We ran transition-state theory on HSE06-D3(BJ)//r2SCAN+rVV10 on the reaction O-H* + MoO2Cl2 → O-MoO2Cl* + HCl at a full inhibitor layer of butylphosphonic acid (bound by BuPO3H2 + OH* → PC4H10O3* + H2O; 3.3 per nm²) on a-HfO2 slab with 6.7 surface OH per nm² (1.19 nm² surface unit cell, gas-phase pressure of 10 Pa) (remark: not checked against measurements; one patch of a glass that a learned potential made; with estimated vibrations) and found that its log10 of the site-normalised net rate (s⁻¹) at 250 °C, parallel reactions not considered is -1.6, its log10 of the site-normalised net rate (s⁻¹) at 400 °C, parallel reactions not considered is -1.4 and its log10 of the site-normalised net rate (s⁻¹) at 550 °C, parallel reactions not considered is -1.3.
When the gas-phase dissociative ionization e⁻ + SnCl3(OSiH3) → SnCl2(OSiH3) + Cl⁺ + 2 e⁻ is calculated with PBE0-D3(BJ)//ωB97X-D3(BJ) (remark: not checked against measurements), the thermochemical threshold at 0 K is 16.50 eV.
When an N atom (bonded to 2 Si at 1.62 to 1.63 Å with an angle of 127°; 0.0 Å from the defect's centre; 5.1 Å into the amorphous Si3N4 from the interface) at an N dangling bond (backed by two Si) (charge -1; 5.1 Å into the amorphous Si3N4 from the interface) in a stack of SiO2/Si3N4 (model 2) is calculated with HSE06 ΔSCF (remark: atoms' shifts narrowly missed their lab check; one small model of the interface), the N 1s CLS vs. the same atom with the defect absent is -2.95 eV.
When the gas-phase abstraction Pt(CH3)2(cod) + Cl → Pt(cyclo[CH2CH2CHCHCH2CHCHCH])(CH3)2 + HCl (cod: 1,5-cyclooctadiene) is calculated with ωB97X-D3(BJ), the d(C-H) for the reacting bond of reactant 1 is 1.11 angstrom, the Mayer bond order of the reacting C-H bond in the first reactant is 0.94, the atomic charge of Pt in the first reactant from Hirshfeld population analysis is 0.36 e and the Hirshfeld charge of the reaction-site C atom in the first reactant is -0.07 e.
We ran HSE06 ΔSCF on an O atom (bonded to 2 Si at 1.66 Å with an angle of 138°; 1.7 Å from the defect's centre; 0.1 Å into the Si from the Si/SiO2 interface at the channel's lower face) at a Si dangling bond (backed by two Si and one O) (charge 0; spin moment 1 μB; 0.4 Å into the Si from the Si/SiO2 interface at the channel's lower face) in a stack of HfO2/nitrided-SiO2 gate stack on Si(001) (remark: atoms' shifts narrowly missed their lab check; one small model of the interface; the mean of any spin-split line) and found that its O 1s CLS vs. the same atom with the defect absent is -0.07 eV.
When a full inhibitor layer of 2,2,6,6-tetramethyl-3,5-heptanedione (enol) (bound by Hthd → C11H19O2* + ½ H2) on bare Cu(111) slab (lateral cell area 1.48 nm², 1.3 molecules per square nanometre) is calculated with r2SCAN+rVV10 (remark: this method missed its lab check on layers' densities and losses), the average energy change of the reaction per molecule is -0.92 eV and the ΔE for re-adding the most weakly bound molecule to the layer is -0.84 eV.
We ran RPBE//r2SCAN+rVV10 on the reaction O-H* + O-MoOCl3* → (O)2MoOCl2* + HCl (later ligand exchange; following O-H* + MoOCl4 → O-MoOCl3* + HCl; the grafted Mo is bonded to one O and one OH of the surface) on amorphous SiO2 with 4.1 OH per nm² (1.45 nm² cell) (remark: r2SCAN+rVV10 missed its lab check on barriers; one patch of a glass that a learned potential made) and found that its energy barrier is 0.88 eV and its ΔE‡_rev (adsorbed products) is 0.52 eV.
When the reaction Si2H5* + H* → SiH2* + SiH4(g) (elimination from an adsorbed fragment; the group's SiH3 leaves with the other site's H, and its Si atom bonds to that site) at two bonded surface atoms (Si-Si2H5 and Si-H) on otherwise hydrogen-covered (110) surface of silicon (simulation cell of area 1.25 nm²) is calculated with transition-state theory on HSE06-D3(BJ)//r2SCAN+rVV10 with a CCSD(T) cluster correction (remark: not checked against measurements; a lower path may exist), the log_10 of the elementary rate constant k in s⁻¹ for passage over the barrier at T = 400 °C is -9.8, the log_10 of the elementary rate constant k in s⁻¹ for passage over the barrier at T = 600 °C is -4.5, the log_10 of the elementary rate constant k in s⁻¹ for passage over the barrier at T = 800 °C is -1.2 and the log_10 of the elementary rate constant k in s⁻¹ for passage over the barrier at T = 1000 °C is 1.0.
When Mg on the Ge site (Mg_Ge) in zinc-blende GeSi (F-43m) is calculated with DD-RSH-CAM, the distance between Mg and its nearest neighbor Si in the 0 charge state is 2.45 angstrom and the distance of the Mg atom from the lattice site, charge 0 is 0.14 angstrom.
When Heusler InPd2Y (r2SCAN-relaxed structure) is calculated with r2SCAN + Boltzmann transport with a constant mean free path (remark: this method missed its lab check; the lattice has imaginary phonons at 295 K in one or more functionals; the mean Hall coefficient's sign depends on the scattering that is assumed), the ordinary R_H at 295 K (low-field limit, negative if electron-like) is 0.930 ×10⁻¹⁰ m³/C.
When the aq. reaction producing CH3COOH + Ge(SiH3)3(OSiH2OH) from CH3C(O)OOH + Ge(SiH3)3(SiH2OH) (purely implicit solvation in pure water, undissociated molecules at 1 M) is calculated with ωB97M-V/C-PCM//B3LYP-D4 (remark: checked against only a few measurements), the Gibbs free energy of reaction at 25 °C is -434.0 kJ/mol.
When N_O in a-InGaZnO4 (original O-site coordination: 1 Ga + 3 In at 2.02, 2.11, 2.16 and 2.29 Å, respectively) is calculated with r2SCAN (remark: a learned potential made the glass; not checked against measurements, and a related check on crystals missed; one site in one model; includes a lasting rearrangement of the glass), the (+/-) level relative to the valence band maximum is 0.78 eV.
We ran r2SCAN ΔSCF on r2SCAN+rVV10 geometries on a C atom (in C6H19N2Si, which has no bond to the surface; bonded to 3 H and N; C-N 1.46 Å) of reacted SiMe2(NMe2)2 (turned into C6H19N2Si (with H from the slab, with no bond to the surface)) on TiN(111), with a full layer of O in the places of the next N, and H on one O in three (coverage 1.08 per nm²) (remark: its lab check passed, but had no case like this; an idealized termination; other products may be lower; the hole is probably overscreened in this small cell; a charge-transfer final state, so the main line may lie higher) and found that its C 1s BE (vs. E_F, one-point calibration to experiment) is 287.20 eV.
We ran transition-state theory on optB88-vdW//r2SCAN+rVV10 on WCl5 adsorbed on a full inhibitor layer of acetylacetone (enol) (bound by Hacac → C5H7O2* + ½ H2; 2.7 per nm²), less one molecule per cell, on bare W(110) (1.48 nm² cell, gas at 10 Pa) (remark: not checked against measurements; with estimated vibrations) and found that its log10 of the equilibrium site occupancy (fraction of sites) by the intact molecule at 400 °C, neglecting reactions is 0.0.
When the splitting of a free, rearranged TaO2H⁺ ion into neutral TaO2 and a singly charged hydrogen cation is calculated with ωB97M-V//ωB97X-D3(BJ) (remark: not checked against measurements), the E_diss at 0 K is 8.67 eV.
We ran r2SCAN+rVV10 on an S atom (in C6H13S; bonded to C, and to 3 Mo of the surface) of reacted HexSH (split into C6H13S (on Mo) and H (on Mo)) on Mo(110) with one threefold-site O atom per two top-layer Mo atoms (2×1 periodicity) (θ = 0.89 nm⁻²) (remark: other products may be lower) and found that its S–C bond length is 1.85 angstrom, its minimum adsorbate–substrate bond length d(S–Mo) is 2.39 angstrom, its distance from S to the farthest surface Mo atom bonded to it is 2.48 angstrom and its vertical position with respect to the top non-H surface atom prior to adsorption is 0.7 angstrom.
We ran r2SCAN on B2 AuMg (remark: not checked against measurements) and found that its ρλ at constant λ is 8.79 ×10⁻¹⁶ Ω m².
When the reaction H2* → 2 H* on Al-terminated RuAl(100) precovered with 7.4 Al per nm² (A = 1.07 nm²) is calculated with rev-vdW-DF2 (remark: not checked against measurements; a stray imaginary mode, so a lower structure may lie near), the reaction energy relative to isolated adsorbed species, without coadsorbate interactions is 0.09 eV.
We ran PBEsol + Boltzmann transport with electron-phonon scattering on CuNiSb2 (P-3m1) (remark: the same calculation in r2SCAN missed its lab check on Hall coefficients for a constant mean free path) and found that its low-field ordinary Hall constant at 295 K for a field applied along the a direction (positive if hole-like) is -0.285 ×10⁻¹⁰ m³/C, its low-field ordinary Hall coefficient R_H at 295 K for B ∥ c is -0.275 ×10⁻¹⁰ m³/C, its direction-averaged initial slope dρ_H/dB of the ordinary Hall resistivity at 295 K (negative if electron-like) is -0.282 ×10⁻¹⁰ m³/C and its Hall mobility μ_H limited by electron-phonon scattering (T = 295 K, from orientationally averaged quantities) is 3.3 cm² V⁻¹ s⁻¹.
When the reaction Ru(tmm)* → Ru(CH2C(CH)CH2)* + H* on Ru(10-11) (tmm: trimethylenemethane) is calculated with rev-vdW-DF2 (remark: this method puts whole depositions too far uphill), the reaction energy relative to isolated adsorbed species, without coadsorbate interactions is -0.27 eV.
We ran HSE06 on interstitial H in a non-crystalline In-Ga-Zn mixed oxide (In:Ga:Zn = 5:1:3 by moles of metal) (sample #1 (168 atoms), Fermi level at the CBM, relative to ½H2) (remark: a learned potential made the glass; the activation energy is too high, to judge by measurements) and found that its E_form,min + E_mig (long-range), charge +1 is -0.01 eV.
We ran optB88-vdW//rev-vdW-DF2 on the reaction N2* → 2 N* on Ru/Si-terminated CsCl-type RuSi(110) (remark: the same calculation in rev-vdW-DF2 missed its lab check; a much lower path may exist) and found that its E_TS − E_IS, with the adsorbed reactant as initial state is 2.58 eV and its E_TS relative to the gas-phase reactant is 2.05 eV.
We ran PBE0-D3(BJ)//ωB97X-D3(BJ) on the gas-phase dissociative electron attachment e⁻ + HfCp(NMe2)2 → HfCp(NMe2)⁻ + NMe2 (remark: not checked against measurements) and found that its thermochemical threshold at 0 K is 3.57 eV.
We ran r2SCAN on r2SCAN+rVV10 geometries on a Mo atom (in ClMoO2; bonded to 2 O and Cl, and to P of the surface) of the adsorbed product of the step MoO2Cl2 → MoO2Cl* + Cl* on clean InP(110) (θ = 0.68 nm⁻²) (remark: the product may have lower forms) and found that its ground-state Bader charge of Mo is 2.15 e.